cubic Rh7Ag (Fm-3m, cubic) by BEEF-vdW (remark: without LO-TO splitting) → highest zone-center phonon frequency 239 cm-1
V3Ta5 (P4/mmm), +1% biaxial strain in the (001) plane by r2SCAN (remark: doubtful) → energy relative to the unstrained cell 2.778 meV/atom
Hf4Ir3Au (Pm) by HSE06 → theoretical band gap 0.0 eV
trigonal LaNiO6Cl (P312, trigonal) by r2SCAN (remark: not the ground state) → hole mass (harmonic mean over directions) 4.175 m_e, shear modulus (Hill average) 54.12 GPa, Young's modulus (Hill average) 144.6 GPa, elastic constant C11 247.9 GPa, elastic constant C12 133.1 GPa, elastic constant C13 93.03 GPa
monoclinic HfZr2S2Te3Se (Cm, monoclinic), Cm site ordering, fraction of unlike pairs = 38% by r2SCAN+D3(BJ) → volume 27 Å³/atom
hexagonal V3Hf3GeSi2 (P-62m, hexagonal) by GAM → formation energy -0.3 eV/atom
Ga3Al3P4N2 (P3m1) by r2SCAN → elastic constant C13 54.32 GPa, elastic constant C33 246.9 GPa, elastic constant C44 52.54 GPa, Poisson's ratio (Hill average) 0.265, Vickers hardness (empirical estimate) 9.096 GPa, longitudinal speed of sound in a polycrystal 7.214 km/s
half-Heusler TiCoAs by PBEsol → volume 14 Å³/atom
hexagonal NbO2 (P63/mmc, hexagonal) by rev-vdW-DF2 → density of states within about 0.4 eV of the Fermi level 0.668 states/eV per atom
tetragonal WFeNi6 (P4/mmm, tetragonal), pressurized to 2.5 GPa by LDA → net magnetic moment 0.6 μB/atom
orthorhombic Fe3In2Si4 (Cmcm, orthorhombic) by r2SCAN → density of states within about 0.4 eV of the Fermi level 0.377 states/eV per atom
tetragonal BeOsSi (I4mm, tetragonal) by r2SCAN → lattice constant a 2.990 Å, lattice constant c 7.596 Å, density 11.11 g/cm³, mean distance to the nearest neighbour 2.455 Å
Cs2NiF5 (P4/mmm) by r2SCAN (remark: doubtful) → mean electron effective mass 9.19 m_e
rhombohedral Sc4PtZnAlGa (R3m, rhombohedral) by MACE-MPA-0 (machine-learned potential) → volume 19 Å³/atom
tetragonal CsNa2PO4 (I-42m, tetragonal), in the unit cell of CsNa2VO4 by PBEsol → shear modulus (Hill average) 19.31 GPa, Young's modulus (Hill average) 48.88 GPa, elastic constant C11 67.06 GPa, elastic constant C12 24.51 GPa, elastic constant C13 20.59 GPa
Cs2TlCrF6 (Fm-3m) by MACE-MPA-0 (machine-learned potential) → longitudinal speed of sound in a polycrystal 3.042 km/s, transverse speed of sound in a polycrystal 1.634 km/s, elastic Debye temperature 196.5 K
orthorhombic Ca2In (Cmcm, orthorhombic), pressurized to 4.5 GPa by r2SCAN+D3(BJ) (remark: doubtful: the cell's symmetry or starting geometry may have kept it from a lower structure) → density of states within about 0.2 eV of the Fermi level 0.605 states/eV per atom
hexagonal Sc2HfO (P63/mmc, hexagonal) by MACE-MPA-0 (machine-learned potential) → bulk modulus 119 GPa
87R-SiC (R3m), -1.5% uniaxial strain along [1-100] by HSE06 → theoretical band gap 2.7 eV; vs experiment: unstrained SiC (4H, P63mc): band gap = 3.3 eV (approximate)
rhombohedral KAgC2N2 (R-3m, rhombohedral), -2% [1-100] uniaxial strain by TASK (remark: doubtful) → mean electron effective mass 0.99 m_e
CaRhO6Br (P312) by PBEsol+DMFT → theoretical band gap 2.2 eV
NbCoNi2Al4 (P4/mmm) by PET-OMat-S (machine-learned potential) → formation energy -0.4 eV/atom
triclinic Ge4H6Cl10Si4 (P-1, triclinic) by LDA (remark: doubtful) → hole mass (harmonic mean over directions) 2.471 m_e
monoclinic C6N6O3 (P21, monoclinic), (001) biaxial strain, ε = +1.5% by HSE06+D3(BJ) → theoretical smallest direct gap 3.937 eV
rhombohedral Sb2Se2Te (R3m, rhombohedral), under +2.25% shear between [11-20] and [1-100] by r2SCAN+D3(BJ) → energy relative to the unstrained cell 1.451 meV/atom, shear stress 0.716 GPa
triclinic As2SnTeSe4 (P1, triclinic) by GW (G0W0@HSE06) → theoretical band gap 1.6 eV
monoclinic Mn3FeB3C (Pm, monoclinic) by PBEsol → volume 8 Å³/atom
CoSn2 (I4/mcm), -2.25% uniaxial strain along [001] by vdW-DF3-opt2 → density of states within about 0.2 eV of the Fermi level 0.472 states/eV per atom
tetragonal Zr2CoPtCu2In2 (P-4m2, tetragonal) by r2SCAN → bulk modulus 139 GPa
orthorhombic Y3Pd3CdIn2 (Amm2, orthorhombic) by PET-OMat-S (machine-learned potential) → volume 22 Å³/atom
rhombohedral Ge3Bi2Se6 (R3m, rhombohedral), pressurized to 0.5 GPa by LAK → density of states within about 0.4 eV of the Fermi level 0.162 states/eV per atom
rhombohedral W2Co3Cu (R-3m, rhombohedral), in the unit cell of Nb2Co3Cu by r2SCAN → density of states within about 0.2 eV of the Fermi level 0.865 states/eV per atom, spin polarisation near the Fermi level -30.18 %, shear modulus (Hill average) 70.80 GPa, Young's modulus (Hill average) 192.6 GPa, elastic constant C11 331.1 GPa, elastic constant C12 192.1 GPa